Calculated properties

amorphous HfO₂ film surface with an areal OH density of 6.7/nm², tetrakis(ethylmethylamido)hafnium adsorbed on a full inhibitor layer of aniline (bound by aniline + OH* → C6H6N* + H2O; 4.2 per nm²), less one molecule per cell,, A = 1.19 nm², P = 10 Pa | transition-state theory on HSE06-D3(BJ)//r2SCAN+rVV10 (remark: not checked against measurements; crowded by its periodic images; one patch of a glass that a learned potential made; with estimated vibrations) | log₁₀ of the equilibrium fractional surface coverage of the undissociated molecule at 250 °C, reactions excluded: -7.5
ZrO₂ in the tetragonal P42/nmc structure with Ba replacing 6.25% of the cations, charge-balanced by vacancies on 3.12% of the O sites, on a (001) polar-phase template at 0% epitaxial strain, in its own energetically favored orientation, one Zr₃₀Ba₂O₆₂ quasirandom configuration | r2SCAN (remark: not checked against measurements; the tetragonal cell is distorted, and is tetragonal only on average) | tr(ε_∞)/3: 4.99
HfO₂ (polar orthorhombic, No. 29) doped with Sc on 12.5% of cation sites and F on 6.25% of anion sites, zero stress, one Hf₂₈Sc₄O₆₀F₄ special quasirandom structure (SQS) | r2SCAN+rVV10 | V/N_cation: 33.15 Å^3 | average polar anion displacement relative to the fluorite structure: 0.284 angstrom
anatase cell of 16 TiO₂ units with 1 Mg and 2 Ta occupying Ti positions, most stable configuration found, cell and ions fully relaxed, P-4m2 symmetry, ideal anatase axes (a ≤ b), single-domain response at fixed strain, T = 0 K | PBEsol (remark: the same calculation in r2SCAN+rVV10 missed its lab check) | orientationally averaged static dielectric constant: 50.3 | static dielectric constant along a: 63.2 | static dielectric tensor component ε_bb: 63.2 | static relative permittivity along the c axis: 24.5
gas-phase reaction IrI3 → IrI2 + I | PBE0-D3(BJ) (remark: not checked against measurements; a ground state's spin is unsure; spin-orbit coupling is treated only roughly) | ΔH_diss(298 K) of the bond: 170.3 kJ mol⁻¹ | ΔrS(298 K, 1 bar): 105 J/(mol K)
gas-phase dissociative ionization e⁻ + CrCp → Cr + Cp⁺ + 2 e⁻ | B2GP-PLYP-D3(BJ)//ωB97X-D3(BJ) (remark: not checked against measurements) | 0 K thermochemical threshold energy: 10.70 eV
H–Ge(100)(2×1) with one Ge–H bond per dimer atom, surface Ge atom (bonded to 3 Ge, and to Hf of the adsorbate; 0.2 Å above the adsorbate-free surface's top heavy atom) beside the adsorbed product of the step Ge-H* + Hf(NMe2)4 → Ge-Hf(NMe2)3* + HNMe2, coverage = 0.78/nm2 | PBEsol ΔSCF on r2SCAN+rVV10 geometries (remark: its lab check passed, but had no case like this; a 3p hole stands in for the 3d one; the product may have lower forms) | BE(Ge 3d5/2) relative to E_vac of the surface prior to adsorption (single-line experimental calibration): 33.35 eV | XPS chemical shift of Ge 3d5/2 from the substrate component: -0.35 eV
4H-silicon carbide (P6₃mc), molybdenum on the silicon site, 4H phase, silicon k position, q = +2, orientation-averaged, no scattering by free electrons or holes | HSE06 (partly with r2SCAN force constants) + T-matrix and Boltzmann transport (remark: the same calculation in r2SCAN missed its lab check on dopants that give free carriers; the defect's scattering is probably a little low; rough, as it's largely extrapolated to long waves; from a small supercell, whose images affect the defect strongly) | κ_ph (T = 300 K, n_def = 1 × 10²¹ cm⁻³): 63.8 W/m-K
amorphous phase of In-Ga-Zn-O with 1:1:2 cation stoichiometry, O atom (bonded to 1 In and 2 Zn; 2.78 Å from the defect) at interstitial H (charge -1; as H on metal; nearest metals In at 1.8 Å, In at 1.9 Å, Zn at 2.2 Å, Zn at 2.9 Å and Zn at 3.2 Å) | r2SCAN (remark: not checked against measurements; a learned potential made the glass; usually not the lowest form at this charge; includes a lasting rearrangement of the glass; without the cell's charged background, about 0.2 eV higher per unit of positive charge; with the core hole its sign may differ) | O 1s binding energy shift in the initial-state approximation, relative to the O mean in the pristine film: -0.41 eV | ΔE_B(O 1s, initial state) with respect to the same site in the defect-free cell: -0.20 eV
third transition state in the aqueous cleavage of the Si-N bond of Si(NH2)2-NH in the ring Si(NH2)2NH(SiH2NH) (a cluster model of silicon nitride) by water, 3 further explicit waters, in pure water, associative path; at this point: Si-N breaks and H transfer | ωB97M-V/SMD//B3LYP-D4 | Wiberg bond index of the Si–N bond to the leaving group: 0.33 | IAO net charge q(Si) of the central atom: 1.73 e | leaving N atom charge (IAO): -0.97 e
gaseous nitrosyl fluoride (FNO), F atom (bonded to N), free gas-phase molecule | HSE06 ΔSCF on r2SCAN+rVV10 geometries | F 1s photoelectron peak position on a vacuum-referenced binding-energy scale calibrated with one experimental line: 691.70 eV | F 1s core-level shift (CLS) from the line of F bound to H in gas-phase HF: -2.61 eV
β-Si3N4(0001) with 6.0 OH and 6.0 NH per nm², recoil ejection of Si(OH) from the surface, kick along the outward normal to the group Si(OH) as a whole, which has 3 Si-N bonds to the surface and whose Si lies 1.31 Å below the highest atom, 1.50 nm² cell at 0 K | RPBE on r2SCAN geometries (remark: not checked against measurements) | frozen-fragment dissociation energy for loss of neutral Si(OH): 11.74 eV
ruthenium metal (P6₃/mmc), Os on Ru's site at the top of the slip by 1/3[1-100] on (0001) | r2SCAN (remark: not checked against measurements) | segregation energy at the site closest to the fault plane (negative = bound): 0.066 eV | segregation energy at the lowest-energy site near the fault (negative = bound): -0.013 eV | change in fault energy per 1% of sites, estimated for a dilute random solid solution: 3.0 mJ/m²
Mo_Al defect in the first atomic plane of the Al-terminated (001) facet of θ-CuAl₂, off-site relaxation of Mo | BEEF-vdW on rescaled rev-vdW-DF2 geometries (remark: the same calculation in rev-vdW-DF2 missed its lab check on pure metals; run without spin, though it may be magnetic) | reaction energy ΔE for host + Mo(s) → Mo-substituted host + Al(s): 1.07 eV | E_seg (vs. equivalent site 4.7 Å deep, negative when this site is preferred): 0.45 eV
aqueous Ge-Si scission with HF as the etching species (GeH₃-SiH₃ cluster for SiGe), extra explicit H2O: 3, etchant: 1 mol/L, pathway: direct, no adduct | ωB97M-V/C-PCM//B3LYP-D4 (remark: this method missed its lab check; the change with temperature is unreliable; ωB97M-V's barriers for Ge and SiGe are far above those from measured etch rates) | log10 of the per-bond transition state theory rate in s⁻¹ at 80 °C in 1 M etchant: -15.6
clean Ge(001)-2×1, reaction PH3(g) → PH2* + H* (dissociative adsorption; PH2 goes to the Ge atom and H to the Sn atom) at the two atoms of one dimer (bare Ge and bare Sn), 2.56 nm² cell | HSE06-D3(BJ)//r2SCAN+rVV10 (remark: not checked against measurements) | adsorption energy of the reactant before it reacts (negative values mean binding): -1.19 eV | reaction energy ΔE, separated reactants → product: -1.26 eV